Calculated properties

At the r2SCAN level, CmRuCu [Imma, no. 74] shows an average Bader volume of Cm of 18.9 Å³, a mean Bader basin volume V_Bader of Ru of 18.6 Å³ and a mean Bader basin volume V_Bader of Cu of 14.0 Å³.

At the r2SCAN level, AlZn2Ag6 [C2/c, no. 15] shows a mean Bader basin volume V_Bader of Ag of 18.2 Å³, a mean Bader basin volume V_Bader of Zn of 13.6 Å³ and a mean Bader basin volume V_Bader of Al of 11.0 Å³.

According to r2SCAN, HgLi2S2 [C2/m, no. 12] has a mean Bader basin volume V_Bader of Li of 3.7 Å³, a mean Bader basin volume V_Bader of Hg of 31.9 Å³ and a mean Bader basin volume V_Bader of S of 36.4 Å³.

According to r2SCAN, CsNa2TlF6 [R3] has a mean Bader basin volume V_Bader of Cs of 33.6 Å³, a mean Bader basin volume V_Bader of Na of 8.5 Å³, a mean Bader basin volume V_Bader of Tl of 16.1 Å³ and a mean Bader basin volume V_Bader of F of 17.0 Å³.

According to r2SCAN, Ir2CaSrSi2 [P4mm, no. 99] has a mean Bader basin volume V_Bader of Sr of 22.6 Å³, a mean Bader basin volume V_Bader of Ca of 16.9 Å³, a mean Bader basin volume V_Bader of Ir of 22.4 Å³ and a mean Bader basin volume V_Bader of Si of 23.9 Å³.

According to r2SCAN, Pt4Pr3 [R-3, no. 148] has a mean Bader basin volume V_Bader of Pr of 18.9 Å³ and a mean Bader basin volume V_Bader of Pt of 25.7 Å³.

At the r2SCAN level, RhV6Si [Pm-3, no. 200] shows a mean Bader basin volume V_Bader of V of 11.1 Å³, a mean Bader basin volume V_Bader of Rh of 20.1 Å³ and a mean Bader basin volume V_Bader of Si of 17.9 Å³.

According to r²SCAN+rVV10, RhCoTe4 [P2/m, no. 10] has a mean Bader basin volume V_Bader of Co of 12.2 Å³, a mean Bader basin volume V_Bader of Rh of 17.7 Å³ and a mean Bader basin volume V_Bader of Te of 27.5 Å³.

According to r2SCAN, Y3ScAl8 [P3m1] has a mean Bader basin volume V_Bader of Y of 16.9 Å³, a mean Bader basin volume V_Bader of Sc of 13.4 Å³ and a mean Bader basin volume V_Bader of Al of 21.5 Å³.

According to r2SCAN, MoVLiO6 [Cm, no. 8] has a mean Bader basin volume V_Bader of Li of 3.5 Å³, a mean Bader basin volume V_Bader of V of 6.8 Å³, a mean Bader basin volume V_Bader of Mo of 9.1 Å³ and a mean Bader basin volume V_Bader of O of 14.2 Å³.

At the r2SCAN level, AcBeZrN3 [P21/m] shows a mean Bader basin volume V_Bader of Be of 1.6 Å³, a mean Bader basin volume V_Bader of Ac of 21.7 Å³, a mean Bader basin volume V_Bader of Zr of 10.9 Å³ and a mean Bader basin volume V_Bader of N of 16.0 Å³.

At the r2SCAN level, TiZr4N5 [I4/m, no. 87] shows a mean Bader basin volume V_Bader of Zr of 11.2 Å³, a mean Bader basin volume V_Bader of Ti of 8.9 Å³ and a mean Bader basin volume V_Bader of N of 12.5 Å³.

At the r²SCAN+rVV10 level, BaTe6 [P21/m, no. 11] shows a mean Bader basin volume V_Bader of Ba of 29.2 Å³ and a mean Bader basin volume V_Bader of Te of 37.5 Å³.

At the r²SCAN+rVV10 level, C2H2O4Pb [P212121, no. 19] shows a mean Bader basin volume V_Bader of Pb of 21.4 Å³, a mean Bader basin volume V_Bader of H of 5.2 Å³, a mean Bader basin volume V_Bader of C of 5.8 Å³ and a mean Bader basin volume V_Bader of O of 14.8 Å³.

According to r2SCAN, AuY4S2 [Cmcm, no. 63] has a mean Bader basin volume V_Bader of Y of 17.9 Å³, a mean Bader basin volume V_Bader of Au of 41.5 Å³ and a mean Bader basin volume V_Bader of S of 27.3 Å³.

At the r2SCAN level, Al3Au2PtZr3 [P-62m, no. 189] shows a mean Bader basin volume V_Bader of Zr of 14.4 Å³, a mean Bader basin volume V_Bader of Pt of 33.7 Å³, a mean Bader basin volume V_Bader of Au of 30.7 Å³ and a mean Bader basin volume V_Bader of Al of 8.6 Å³.